When C6H11N3O3 (No. 4) is calculated with r2SCAN+rVV10, the bulk modulus K is 16 GPa.
When Co2PaO6 (No. 162) is calculated with r2SCAN+U, the calculated minimum direct band gap is 0.14 eV and the calculated band gap with SOC is 0.09 eV.
We ran hybrid DFT (HSE06) on CsTl (No. 70) and found that its calculated minimum direct band gap is 0.60 eV, its calculated band gap with SOC is 0.52 eV and its calculated smallest direct gap including spin–orbit coupling (SOC) is 0.52 eV.
We ran r2SCAN+rVV10 on KDy(C2O4)(SO4)·H2O (No. 14) (remark: 4f levels left out) and found that its calculated minimum direct band gap is 3.75 eV.
When YBiF6 (No. 225) is calculated with r2SCAN shifted to the HSE06 gap with spin–orbit coupling, the long-wavelength limit of the optical refractive index n∞ is 1.48, the high-frequency dielectric constant is 2.19, the index of refraction n for 589 nm light is 1.50, the Abbe number is 38, the absorption threshold for vertical transitions at α = 1 μm⁻¹ is 5.67 eV and the calculated excess of the optical onset over the energy gap is 0.00 eV.
When SrSiH6 (No. 166) is calculated with DFT (r2SCAN), the EFG tensor eigenvalue Vzz for H is 1.00 ×10²¹ V/m², the H quadrupolar asymmetry parameter ηQ is 0.30, the absolute value of the nuclear quadrupole coupling constant of hydrogen is 0.069 MHz and the max. NQR freq. (H) is 0.057 MHz.
We ran r2SCAN+rVV10 on Li2HgGeSe4 (No. 121) and found that its electron effective mass m* is 0.17 m_e.
When marokite-type manganomanganic oxide is calculated with hybrid DFT (HSE06), the calculated energy gap is 2.53 eV.
When Ni5Zn4Al (P4/mmm) is calculated with DFT (r2SCAN), the width of the energy range where the principal components of Re ε differ in sign is 0.00 eV and the average interband contribution to Im(ε) in the 800–2500 nm range is 21.
We ran DFT (r2SCAN) on TiNiPd2 (No. 123) and found that its maximum ρλ over the transport axes is 33.8 ×10⁻¹⁶ Ω m².
We ran DFT (r2SCAN) on FePd9Sb2 (No. 123) and found that its mean Bader basin volume V_Bader of Fe is 11.1 Å3, its mean Bader basin volume V_Bader of Pd is 15.8 Å3 and its mean Bader basin volume V_Bader of Sb is 17.0 Å3.
We ran DFT (r2SCAN) on SrEu2Al2Ge4 (No. 12) and found that its maximum ρλ over the transport axes is 258 ×10⁻¹⁶ Ω m² and its transport spin polarization Pt is 39 %.
We ran DFT (r2SCAN) on Y6AgGe2S14 (P1) and found that its EFG tensor eigenvalue Vzz for Ag is -5.78 ×10²¹ V/m² and its Ag quadrupolar asymmetry parameter ηQ is 0.32.
When Ba3ScNb2O9 (No. 164) is calculated with DFT (r2SCAN), the nearest-neighbour Nb–O distance is 1.98 Å, the nearest-neighbour Sc–O distance is 2.12 Å and the nearest-neighbour Ba–O distance is 2.90 Å.
We ran r2SCAN+U on Fe2OF3 (No. 74) and found that its pressure derivative of the band gap is -2.8 meV/GPa, its calculated derivative of the band gap with respect to ln V is 0.37 eV, its calculated volume deformation potential of the minimum direct band gap is 1.66 eV, its logarithmic derivative of the magnetic moment with respect to volume is 0.13 and its hydrostatic bulk modulus is 131 GPa.
When Li4Nb3V3Sb2O16 (No. 8) is calculated with r2SCAN+U, the total ms (with SOC) is 2.00 μB per formula unit.
We ran r2SCAN+rVV10 on Cs6SnCl8 (No. 148) and found that its occupied Cl 3p band centre relative to the VBM is -1.84 eV.
We ran r2SCAN+U on NiTi2(PO4)3 (No. 167) and found that its B/G is 2.30, its longitudinal sound velocity is 8.30 km/s, its transverse wave speed cT is 4.36 km/s, its mean sound speed is 4.87 km/s, its ΘD is 632 K and its glass limit of κ_lat is 1.8 W/m·K.
We ran hybrid DFT (HSE06) on MnCr2NbO8 (No. 65) and found that its calculated minimum direct band gap is 0.96 eV.
We ran r2SCAN+rVV10 shifted to the HSE06 gap on BiAuS2 (Pm) and found that its refractive index for 589 nm light polarised at an angle of 37° to the a-axis is 3.79, its refractive index along the b axis at 589 nm is 4.15 and its index of refraction at 589 nm for light polarized 49° from the c-axis is 4.34.
When Cs2VO(P2O7) (Pnma) is calculated with r2SCAN+U, the cesium 5p occupation number per atom is 6.0, the occupied Cs 5p band centre relative to the VBM is -7.26 eV, the vanadium 3d occupation number per atom is 3.0, the occupied V 3d band centre relative to the VBM is -3.32 eV, the phosphorus 3p occupation number per atom is 1.1 and the occupied P 3p band centre relative to the VBM is -6.34 eV.
We ran DFT (r2SCAN) on ZrOs2 (P63/mmc) and found that its heat of formation is -0.43 eV/atom.
We ran r2SCAN+rVV10 shifted to the HSE06 gap on C27H26O5S (No. 1) and found that its refractive index for 589 nm light polarised at an angle of 27° to the a-axis is 1.70, its real part of the refractive index at 589 nm with the electric field 20° off the b axis is 1.79 and its index of refraction at 589 nm for light polarized 43° from the c-axis is 1.85.
When Ba2V2F11 (P32) is calculated with r2SCAN+U, the spin splitting between the valence band edges is 2.21 eV and the energy of the other spin channel's band edge above the conduction band minimum is 0.90 eV.
We ran DFT (r2SCAN) on CaRh6Ge3Sb (No. 187) and found that its unscreened plasma frequency is 3.21 eV, its Fermi velocity vF (rms) is 4.50 ×10⁵ m/s, its ρ·λ is 22.5 ×10⁻¹⁶ Ω m², its minimum plasma energy ħω_p is 3.12 eV, its plasma frequency along the direction where it is highest is 3.39 eV and its ρ × λ (best axis) is 19.6 ×10⁻¹⁶ Ω m².
When Pd9Al2Te (No. 123) is calculated with DFT (r2SCAN), the unscreened Drude plasma energy is 2.94 eV, the lowest of the three principal unscreened plasma energies is 2.67 eV, the LSPR quality factor −ε′/ε″ (λ = 633 nm) is 0.16, the percentage of solar radiation absorbed by an opaque slab is 37 %, the visible transmittance T_vis at a film thickness of 10 nm is 17 % and the width of the energy range where the principal components of Re ε differ in sign is 0.00 eV.
We ran r2SCAN+rVV10 on Mg3Ga2Se6 (No. 146) and found that its bulk modulus K is 37 GPa.
When SmMo2SbO9 (No. 15) is calculated with DFT (r2SCAN), the samarium 5d occupation number per atom is 1.1, the occupied Sm 5d band centre relative to the VBM is -3.39 eV, the molybdenum 4d occupation number per atom is 3.4, the occupied Mo 4d band centre relative to the VBM is -4.24 eV, the antimony 5s occupation number per atom is 1.5 and the occupied Sb 5s band centre relative to the VBM is -5.63 eV.
We ran DFT (r2SCAN) on Cr2FePt9 (P4/mmm) and found that its bulk modulus K is 243 GPa.
When ZrTiTe4 (No. 12) is calculated with hybrid DFT (HSE06), the calculated band gap with SOC is 0.00 eV.
When Sr2V3O8 (No. 12) is calculated with r2SCAN+U shifted to the HSE06 gap, the refractive index for 589 nm light polarised at an angle of 6° to the a-axis is 1.98, the refractive index along the b axis at 589 nm is 2.18 and the index of refraction at 589 nm almost perpendicular to the ab-plane is 2.38.
When K2CuNbS4 (No. 70) is calculated with hybrid DFT (HSE06), the calculated minimum direct band gap is 3.20 eV and the calculated band gap with SOC is 2.98 eV.